DFT results

1. Cs6BSb3 [#11]: r²SCAN+rVV10 shear modulus 11 GPa, Young's modulus 26 GPa
2. CaYGaGeO6 [#7]: r²SCAN+rVV10 formation energy -2.8 eV per atom